Computed values

| formula | space group | system | observed | functional | remark | result |
|---|---|---|---|---|---|---|
| W₂MoS₅Se | Cm | - | - | GLLB-SC | doubtful | mean electron mass 0.65 m_e |
| C40 NbSi₂(0001) surface | P6₄22 | d_slab = 6.6 Å | NbSi2 (P6222): work function 4.2 eV | RPBE | - | work function 3.96 eV |